DFT results

DFT-PBEsol run on Au3CuSn4 in P-3m1, no. 164, tin-site antimony (Sb(Sn)) (site 1 of 4), on 1 of 24 sublattice sites finished: ΔE_sub = 0.25 eV
DFT-PBEsol run on NbW6Mo in Cmmm, no. 65, niobium-site tantalum (Ta(Nb)), on 1 of 4 sublattice sites finished: ΔE_sub = -0.11 eV